Computed values

Compound	Symmetry	Case	Method	Remark	Result
ZrPt2	Immm	-	SOGGA	-	electronic DOS in a window of about ±0.2 eV centered on the Fermi energy 0.623 states/eV per atom; mean Fermi velocity ⟨v_F⟩ 3.734 10⁵ m/s
NbNi2	Fd-3m	-0.8% (001) biaxial strain	WC	-	electronic DOS in a window of about ±0.2 eV centered on the Fermi energy 1.680 states/eV per atom
Mg2TlAl2	P2/m	-	DFT-HSE06	doubtful	electronic DOS in a window of about ±0.2 eV centered on the Fermi energy 0.337 states/eV per atom
Ru2PtPdNi4	Pmm2	on the lattice of Fe2PtPdNi4	DFT-PBEsol	-	electronic DOS in a window of about ±0.2 eV centered on the Fermi energy 1.605 states/eV per atom
Sn2ZrS4Te2	P-3m1	-2.25% uniaxial strain along [11-20]	rev-vdW-DF2	-	electronic DOS in a window of about ±0.2 eV centered on the Fermi energy 0.422 states/eV per atom; energy difference ΔE with respect to the unstrained lattice 2.673 meV/atom; applied uniaxial stress (σ > 0 for tension) -1.482 GPa
TaRu2	P6422	-	TPSS	-	electronic DOS in a window of about ±0.2 eV centered on the Fermi energy 1.222 states/eV per atom
Mo2RuCo3	R-3m	-	DFT-PBEsol	-	electronic DOS in a window of about ±0.2 eV centered on the Fermi energy 1.534 states/eV per atom; spin polarization P close to the Fermi level -17.71 %; highest spin magnetic moment among all atomic sites 0.729 μ_B
NbNi5	F-43m	6 GPa	DFT-PBEsol	-	electronic DOS in a window of about ±0.2 eV centered on the Fermi energy 0.729 states/eV per atom
LaY2Co4Ga2	C2/m	+0.75% uniaxial strain along [001]	DFT-r2SCAN	-	electronic DOS in a window of about ±0.2 eV centered on the Fermi energy 0.659 states/eV per atom; spin polarization P close to the Fermi level -20.90 %; highest spin magnetic moment among all atomic sites 1.523 μ_B
cubic SrVO3	Pm-3m	-	DFT-r2SCAN	-	electronic DOS in a window of about ±0.2 eV centered on the Fermi energy 0.293 states/eV per atom; spin polarization P close to the Fermi level 92.66 %; highest spin magnetic moment among all atomic sites 0.884 μ_B
Al5SeS4	Immm	in the unit cell of Sc5SeS4	DFT-HSE06	-	electronic DOS in a window of about ±0.2 eV centered on the Fermi energy 0.367 states/eV per atom
niobium disulfide	-	freestanding sheet, uniaxial strain of -1% in the sheet plane, transverse to the shortest primitive vector	DFT-PBEsol	-	electronic DOS in a window of about ±0.2 eV centered on the Fermi energy 0.604 states/eV per atom; energy difference ΔE with respect to the unstrained lattice 0.952 meV/atom; in-plane uniaxial stress (+ tensile, − compressive) -0.866 N/m
Ga3AlPBi3	Pmm2	-	vdW-DF3-opt1	-	electronic DOS in a window of about ±0.2 eV centered on the Fermi energy 0.081 states/eV per atom
WNi5Al4	P4/mmm	in the unit cell of WIr5Al4	HSEsol	-	electronic DOS in a window of about ±0.2 eV centered on the Fermi energy 0.453 states/eV per atom
Ni3Au2Zn3	P-4m2	-0.75% [001] uniaxial strain	DFT-PBEsol	-	electronic DOS in a window of about ±0.2 eV centered on the Fermi energy 0.387 states/eV per atom; energy difference ΔE with respect to the unstrained lattice 0.168 meV/atom; applied uniaxial stress (σ > 0 for tension) -0.680 GPa
W2AlPt	Pmmm	-	r2SCAN-L	-	electronic DOS in a window of about ±0.2 eV centered on the Fermi energy 0.501 states/eV per atom; mean Fermi velocity ⟨v_F⟩ 3.454 10⁵ m/s
Co4LiGaGe2	P4/mmm	-	DFT-PBEsol	-	electronic DOS in a window of about ±0.2 eV centered on the Fermi energy 0.633 states/eV per atom
Rh5Fe	P4/mmm	-	AM05	not the ground state	electronic DOS in a window of about ±0.2 eV centered on the Fermi energy 1.280 states/eV per atom; spin polarization P close to the Fermi level 3.51 %; highest spin magnetic moment among all atomic sites 2.460 μ_B
W2ReS4Se2	Cm	1 GPa	vdW-DF2	-	electronic DOS in a window of about ±0.2 eV centered on the Fermi energy 0.543 states/eV per atom
Sc3FeGa3Ge2	P-62m	+2% biaxial (10-10) strain at constant perpendicular cell length	DFT-r2SCAN	-	electronic DOS in a window of about ±0.2 eV centered on the Fermi energy 0.238 states/eV per atom; energy difference ΔE with respect to the unstrained lattice 10.05 meV/atom; average in-plane normal stress (+ tensile, − compressive) 4.612 GPa
AlLiF6	Fm-3m	-	WC	doubtful: a missing or small moment may come from starting with too little spin, or none	electronic DOS in a window of about ±0.2 eV centered on the Fermi energy 1.263 states/eV per atom
Ru2Co2Ni3	Cmmm	in the unit cell of Fe2Co2Ni3	DFT-HSE06	-	electronic DOS in a window of about ±0.2 eV centered on the Fermi energy 0.382 states/eV per atom; spin polarization P close to the Fermi level 2.57 %; highest spin magnetic moment among all atomic sites 2.188 μ_B
Mg3Pt2Sn2	R-3m	-	DFT-HSE06	-	electronic DOS in a window of about ±0.2 eV centered on the Fermi energy 0.266 states/eV per atom
Pb2SiGe2	Cm	-2% [100] uniaxial strain	DFT-PBEsol	doubtful: the average over energy may be far from the value at the Fermi level itself, and can even change the other way	electronic DOS in a window of about ±0.2 eV centered on the Fermi energy 0.166 states/eV per atom